{"compound": "ZnRhTe", "space_group": "F-43m", "method": "SevenNet-l3i5 (machine-learned potential)", "remark": "without LO-TO splitting", "top optical phonon [cm⁻¹]": 163}